DFT results

crystal, space group, functional, remark, alloy formation energy referenced to the Fm-3m phases of iridium and nickel [meV per atom]
Ir1 Ni1, P4/mmm, PBE, doubtful: the cell and its end members may not have kept one structure, 38.37